Computed values

Al2 N3 Ti5 in R$\bar{3}$m, No. 166, (01$\bar{1}$2) facet
functional: r²SCAN
vacuum work function: 3.76 eV

B4 Hf2 N3 Sc3 in P6$_{3}$mc, No. 186, (10$\bar{1}$0) facet
functional: GGA-PBEsol
vacuum work function: 3.37 eV

Pt3 Si1 in Pnma, No. 62, (101) facet
functional: r²SCAN
vacuum work function: 5.40 eV

La3 Si1 in Cmcm, No. 63, (101) facet
functional: r²SCAN
vacuum work function: 3.13 eV